DFT results

According to DFT (r2SCAN), SiC: 4H-SiC with 2 N and 1 H added, and 3 C removed, in charge state +1, structure 554d36 has an energy from the start of -2.65 eV. At the PBEsol level, Al2O3: the α-Al2O3(0001) surface with 2 Cl and 2 H added, structure daf553 shows an energy from the start of -1.09 eV. According to PBEsol, GaAs: GaAs with 1 As, 1 Zn and 1 H added, and 2 Ga removed, in charge state −2, structure dd3fdb has an energy from the start of -3.01 eV. At the PBEsol level, Si: the Si(001) surface with 1 Cl, 1 F and 2 H added, structure 8f918b shows an energy from the start of 0.30 eV.